Computed values

* YScSe₂ (R3m), neutral Y vacancy (V_Y), 28-atom cell, from the pure elements: HSE06 (remark: doubtful: it includes the strain energy of another functional's geometry) formation energy 1.4 eV
* Nb₅Ru₆Pd (Immm): PET-OMat-S (machine-learned potential) lowest zone-center optical phonon frequency (negative if imaginary) 72.83 cm-1
* SrCeN₂ (R3̄m): r²SCAN+D3(BJ) E_f -1.5 eV/atom
* ordered In₀.₅Ga₀.₅Sb(110) surface (Pmc2₁), 11.6 Å film: r2SCAN calculated minimum direct band gap 0.914 eV [experimental value: bulk In0.5Ga0.5Sb (alloy, F-43m): band gap 0.43 eV]
* Au3Ag4 (Immm): r2SCAN E_f -0.1 eV/atom
* Tl₃AsS₃ (R3m), P on the As site (P_As), under +1.6% of biaxial strain in the (0001) plane, 1 in 4: PBEsol a 9.598 angstrom, c 6.789 angstrom, mean dopant–neighbour distance over the 3 closest atoms 2.123 angstrom, ΔV_atom/V_atom -0.854 %
* Ca5Mg (P-62m), neutral Ca-on-Mg antisite, 36-atom cell: HSE06 electronic DOS in a window of about ±0.4 eV centered on the Fermi energy 0.864 states/eV per atom
* NiAs-type barium oxide: HSE06 calculated largest eigenvalue gap in the neighborhood of the Fermi level 3.807 eV, calculated energy gap between occupied and unoccupied states 3.807 eV [experimental value: BaO (Fm-3m): band gap 4.2 eV (single crystal)]
* LaZrAs(001) surface (P4/nmm), 8.2 Å film: HSE06 (remark: doubtful: it includes the strain energy of another functional's geometry) surface energy γ 0.7 J m⁻²
* Sr₂PdAg₃Sb₄ (P4̄m2), neutral Ag antisite on the Sb site (Ag_Sb) (site 3 of 3), 40-atom cell, from the pure elements: PBEsol formation energy 1.4 eV
* In3Ga2Al3As8 (P222), neutral As-on-Al antisite (site 2 of 2), 32-atom cell, from the pure elements: r²SCAN+D3(BJ)-ATM formation energy 2.7 eV
* AgCu5Zn4 (P4/mmm): SevenNet-0 (machine-learned potential) G_H 12.91 GPa, Young's modulus (Voigt–Reuss–Hill average) 37.28 GPa, C11 110.3 GPa, C12 109.6 GPa, C13 108.5 GPa, C33 114.6 GPa
* HfZrBi (Pnma): PBEsol volume per atom 23 Å³ per atom
* KNa2ScBr6 (R3), neutral Na vacancy (site 2 of 2), 40-atom cell: HSE06 calculated largest eigenvalue gap in the neighborhood of the Fermi level 3.814 eV, calculated energy gap between occupied and unoccupied states 0.596 eV, M_tot per cell 1 μB, maximum atom-resolved spin moment 0.169 μB
* LaPdAl₂Ge (C2): vdW-DF-C09 electronic DOS in a window of about ±0.4 eV centered on the Fermi energy 0.267 states/eV per atom
* Ga₂Al₃PAs₄ (R3m), neutral Al antisite on the P site (Al_P), 70-atom cell, from the pure elements: HSE06 formation energy 3.3 eV
* Pb₃SnSSe₃(010) surface (Cm), 4.2 Å film: HSE12+SOC calculated minimum direct band gap 2.052 eV
* Tl₂PbHfS₄ (C2/c), neutral Hf antisite on the Pb site (Hf_Pb), 32-atom cell, from the pure elements: r2SCAN formation energy -0.4 eV
* Ca₂RhN₂(001) surface (I4/mmm), 18.4 Å film: r2SCAN electronic DOS in a window of about ±0.2 eV centered on the Fermi energy 0.699 states/eV per atom
* TiCu2Al (Fm-3m), (110) surface, 8.4 Å film: HSE06 (remark: doubtful: it includes the strain energy of another functional's geometry) surface energy γ 2.0 J m⁻²
* In₃Ga₂P₃Sb₂ (F222): r2SCAN volume per atom 27 Å³ per atom
* Ti₂Sn(001) surface (Pnma), 8.6 Å film: r2SCAN surface energy γ 1.8 J m⁻²
* Y₂Au₃Al₄Sn (P4̄m2), neutral Al antisite on the Y site (Al_Y), 40-atom cell, from the pure elements: HSE06 (remark: doubtful: it includes the strain energy of another functional's geometry) formation energy 3.7 eV
* K₂RuCl₄Br₂ (I4/mmm): LDA electronic DOS in a window of about ±0.2 eV centered on the Fermi energy 0.612 states/eV per atom, spin polarization ratio near the Fermi energy -97.41 %, maximum atom-resolved spin moment 1.402 μB
* ScBi₃O₆ (P2₁/c), neutral Sc vacancy (V_Sc), 40-atom cell: DD-r²SCANH (remark: doubtful) calculated largest eigenvalue gap in the neighborhood of the Fermi level 1.367 eV
* RhSnS (P1̄), Se on the S site (Se_S), 1 in 12: PET-MAD-S 1.6 (machine-learned potential) energy of substitution 0.2 eV
* In₄N₂PAs (R3m), O on the N site (O_N) (site 2 of 2), 1 in 8: HSE06 electronic DOS in a window of about ±0.4 eV centered on the Fermi energy 0.078 states/eV per atom
* B1 lutetium monosulfide, Cl on the S site (Cl_S), 12.5% Cl: optB88-vdW (remark: doubtful: the k-mesh, or the interpolation on it, may be too coarse) electronic DOS in a window of about ±0.4 eV centered on the Fermi energy 0.413 states/eV per atom
* L21 TmAg₂In(110) surface, 9.7 Å film: PBEsol (remark: doubtful) magnetic moment per atom 0.3 Bohr magnetons per atom
* Zr₃V₃C (Fd3̄m): HSE06 electronic DOS in a window of about ±0.4 eV centered on the Fermi energy 0.955 states/eV per atom
* Mg₅Bi(101̄0) surface (P6̄2m), 9.6 Å film: rMS-RPBEl (remark: doubtful) electronic DOS in a window of about ±0.2 eV centered on the Fermi energy 0.585 states/eV per atom
* Ti₂Sn₃S₆Se₄ (C2/m), two-dimensional crystal, 1 layer: r²SCAN+D3(BJ) electron affinity (EA) 6.0 eV